BiNb2SbS4 [P-3m1], -1% biaxial strain in the (0001) plane by PET-OMat-S (machine-learned potential) => energy relative to the unstrained cell 2.836 meV/atom, mean in-plane stress, positive in tension -2.138 GPa